Simulation summary

Formula & Space group & Case & Functional & Remark & Result & experiment \\
\hline
Ni2Rh5Ir2 & P-1, No. 2 & - & r2SCAN meta-GGA & - & Ir NQCC (absolute value) 56.6 MHz; maximum iridium nuclear quadrupole resonance (NQR) frequency 31.4 MHz & - \\
Cr5Rh6Ir & Immm, No. 71 & 193Ir Mössbauer spectroscopy & r2SCAN meta-GGA & - & quadrupole splitting ΔE_Q of Ir -0.94 mm/s; principal EFG component V_zz at the Ir site -5.47 ×10²¹ V/m²; quadrupole asymmetry parameter for iridium 0.86 & - \\
C15 MgCu2 & - & - & AM05 & - & C33 146 GPa; C44 50.5 GPa; C66 50.5 GPa & C44 = 42.3 GPa \\
GeNbSe4 & P2_1, No. 4 & - & r²SCAN+rVV10 shifted to the HSE06 gap & - & RI (λ = 589 nm, ⊥ ab plane) 2.99; refractive index n_b at 589 nm 3.43; RI at 589 nm (along a) 3.96 & - \\
Sr2RhAuC & P4/mmm & 197Au Mössbauer spectrum & r2SCAN meta-GGA & - & quadrupole splitting ΔE_Q of Au 0.12 mm/s & - \\
CsHgNbCl6 & P312 & - & r²SCAN+rVV10 & - & Hg NQCC (absolute value) 31.6 MHz; maximum mercury nuclear quadrupole resonance (NQR) frequency 15.8 MHz & - \\
MnTi(SO4)3 & R3c, No. 161 & at 300 K & r²SCAN+U & - & 90% thermal conductivity accumulation frequency at 100 nm grain size 326 cm-1 & - \\
trigonal Ge2Sb2Te5(0001)/tetragonal Bi2O2Se(103) interface & - & - & r²SCAN+rVV10 with HSE06 band edges & this method missed its lab check & conduction band offset ΔE_c (positive if lower in Bi2O2Se) 0.11 eV & - \\
V3CrMn4 & P4/mmm & - & r2SCAN meta-GGA & - & energy above hull (E_hull) 2 meV atom⁻¹ & - \\
ordered Hf0.25Ti0.75Mn & P4/mmm, No. 123 & - & r2SCAN meta-GGA & - & incompressibility K 84.8 GPa & - \\
Ni5Al & Cmmm, No. 65 & - & r²SCAN+SOC & - & magnetocrystalline anisotropy K 0.017 MJ/m³; magnetic anisotropy energy (MAE) 0.0014 meV per magnetic atom & - \\
SrVRh2 & P4/mmm & - & r²SCAN+SOC & - & m_L(Sr) with spins along the c direction -0.001 μB; m_L(V) with spins along the c direction -0.022 μB; m_L(Rh) with spins along the c direction 0.011 μB; Sr orbital magnetic moment (spin quantization axis along a) -0.002 μB; V orbital magnetic moment (spin quantization axis along a) 0.012 μB & - \\
BiBrTe on ZrNBr & - & - & r²SCAN+rVV10 with HSE06 band edges & - & conduction band offset ΔE_c (positive if lower in ZrNBr) -0.183 eV & - \\
Ba2RuIr3O12 & Cm, No. 8 & - & r2SCAN meta-GGA & - & quadrupole asymmetry parameter for ruthenium 0.08 & - \\
cubic NiAl(110)/rhombohedral LaSb5O12(10-14) & - & - & r²SCAN+rVV10 & - & interfacial dipole shift -0.20 eV & - \\
Cs2BaNpO6 & Fm-3m, No. 225 & - & HSE06 hybrid DFT & - & calculated band-gap energy 0.36 eV & - \\
KSrMnBr6 & P-31c, No. 163 & - & HSE06 hybrid DFT & - & calculated band-gap energy 0.67 eV & - \\
ordered CdTe0.75S0.25 & Pmn2_1, No. 31 & - & r²SCAN+rVV10 and r²SCAN & - & polaron-renormalized hole effective mass 0.67 m0 & - \\
Fe2Pt9Cu & P4/mmm, No. 123 & - & r²SCAN+SOC & - & magnetocrystalline anisotropy K -1.19 MJ/m³; magnetic anisotropy energy (MAE) -0.65 meV per magnetic atom & - \\
monolayer PdSe2 on IrTe2 & - & - & r²SCAN+rVV10 & - & shift of the vacuum level caused by the 2D overlayer 0.002 eV & - \\
YTa2Co9 & R-3m & - & r²SCAN+SOC & - & m_L(Y) with spins along the c direction -0.033 μB; Y orbital magnetic moment (spin quantization axis along a) -0.022 μB & - \\
TiW4 & C2/m & - & r2SCAN meta-GGA & - & 15 component of the elastic stiffness tensor in Voigt notation 3.6 GPa & - \\
Mn (manganese) & Cmcm, No. 63 & - & r²SCAN+SOC & - & Mn orbital magnetic moment (spin quantization axis along a) 0.005 μB; m_L(Mn) with spins along the c direction 0.007 μB & - \\
MnFe14Co & Cmmm, No. 65 & - & r²SCAN+SOC & - & orbital magnetic moment of cobalt with spins along the b axis 0.070 μB & - \\